Calculated properties

Rb4H2IBr [P2/m] was studied in hybrid DFT (HSE06), where its computed least direct gap equals 4.39 eV, its computed band gap with spin-orbit coupling equals 4.30 eV and its computed least direct gap with spin-orbit coupling equals 4.38 eV.
La3PtGa5O14 [P321] was studied in DFT (r2SCAN), where its shear modulus equals 45.5 GPa, its Young's modulus equals 123 GPa, its Poisson ratio equals 0.36, its density equals 6.46 g/cm³, its hydrostatic bulk modulus equals 142 GPa and its universal anisotropy index equals 0.36.
NH4AgCl3 [P-4m2] was studied in DFT (r2SCAN), where its field gradient Vzz (N) equals 0.04 ×10²¹ V/m², its field gradient's asymmetry (N) equals 0.00, its quadrupole coupling size (N) equals 0.020 MHz, its highest NQR line (N) equals 0.015 MHz, its field gradient Vzz (H) equals 3.04 ×10²¹ V/m² and its field gradient's asymmetry (H) equals 0.00.
Within r2SCAN+rVV10, Ba4AgI5 [Immm] is found to have a field gradient Vzz (Ag) of -11.0 ×10²¹ V/m² and a field gradient's asymmetry (Ag) of 0.71.
ZrCo4Ag [F-43m] was studied in DFT (r2SCAN), where its site moments (Zr) equals -0.44 μB, its site moments (Co) equals 1.78 μB and its site moments (Ag) equals -0.05 μB.
AcMnTeO6 [Cc] was studied in r2SCAN+U shifted to the HSE06 gap, where its onset of direct absorption at 1 per μm equals 3.02 eV, its computed onset above band gap equals 0.14 eV, its onset of direct absorption at 10 per μm equals 4.66 eV, its direct absorption at 589 nm equals 0.00 per μm and its efficiency of an ideal solar cell 0.5 μm thick by direct absorption equals 3.0 %.
Ta5Nb4W [P4/mmm] was studied in DFT (r2SCAN), where its formation energy equals -0.01 eV/atom.
Within DFT (r2SCAN), NaScP2S6 [Fdd2] is found to have a shear modulus of 9.3 GPa, a Young's modulus of 23.7 GPa, a Poisson ratio of 0.27, a density of 2.11 g/cm³, a hydrostatic bulk modulus of 14.3 GPa and a universal anisotropy index of 2.4.